Simulation summary

Ag6InSn (#123), +2% (001) biaxial strain by DFT-LDA => DOS near EF (about ±0.2 eV) 0.303 states/eV per atom, strain energy 2.343 meV atom⁻¹, avg. in-plane stress (+ = tension) 1.083 GPa
AlB2-type hafnium diboride, P = 4 GPa by DFT (PBEsol) => DOS near EF (about ±0.2 eV) 0.097 states/eV per atom, direction-averaged Drude plasma frequency 4.798 eV, bare in-plane plasma frequency ωp,ab 4.880 eV, Drude plasma frequency for light polarized along c 4.631 eV, mean ρ0 × λ over crystal directions 21.34 10⁻¹⁶ Ω m², (ρλ)_ab 20.65 10⁻¹⁶ Ω m²
MgO6ReSr2 (#225), shear strain of +6.75% between the [001] and [110] directions by DFT (r2SCAN) => DOS near EF (about ±0.2 eV) 0.252 states/eV per atom, spin polarization ratio near the Fermi energy 99.21 %, maximum local spin moment 0.462 Bohr magnetons
B2 ZrRu (Pm-3m) by DFT-LDA => DOS near EF (about ±0.2 eV) 0.315 states/eV per atom, mean Fermi speed 6.538 10⁵ m/s
LaCu2 (P6/mmm), -1.5% biaxial strain in the (11-20) plane by DFT-LDA => DOS near EF (about ±0.2 eV) 0.617 states/eV per atom, mean Fermi speed 5.304 10⁵ m/s
CeCu2Ge2 (#139) by DFT (r2SCAN) (remark: doubtful) => DOS near EF (about ±0.2 eV) 0.339 states/eV per atom, spin polarization ratio near the Fermi energy 29.56 %
InBSb2 (P-4m2) by DFT (PBE) (remark: doubtful) => DOS near EF (about ±0.2 eV) 0.112 states/eV per atom
CrFeCoSi (F-43m), at 5 GPa by DFT (PBE) => DOS near EF (about ±0.2 eV) 0.853 states/eV per atom, mean Fermi speed 1.687 10⁵ m/s, spin polarization ratio near the Fermi energy 28.81 %, maximum local spin moment 2.276 Bohr magnetons
CsCl-type RhTi by DFT (PBE) => DOS near EF (about ±0.2 eV) 1.490 states/eV per atom
CuGaS2 (R-3m), +1.5% biaxial strain in the (0001) plane by DFT-LDA => DOS near EF (about ±0.2 eV) 0.370 states/eV per atom, mean Fermi speed 4.273 10⁵ m/s, strain energy 3.986 meV atom⁻¹, avg. in-plane stress (+ = tension) 2.710 GPa
CHfPbSn (#156) by DFT (r2SCAN) => DOS near EF (about ±0.2 eV) 0.514 states/eV per atom
CdSeSnTe (#31), constrained to the SnGeSeTe lattice by DFT-LDA => DOS near EF (about ±0.2 eV) 0.277 states/eV per atom